Computed values

Calculations on ZrY₂PbO₆ (R32, No. 155) with GGA-PBEsol yield a density of 6.466 g/cm³, an average nearest-neighbour interatomic distance of 2.112 Å, a unit-cell parameter a of 5.918 Å, a c lattice constant of 14.54 Å and an average distance from the Y site to its 6 nearest neighbors of 2.244 Å.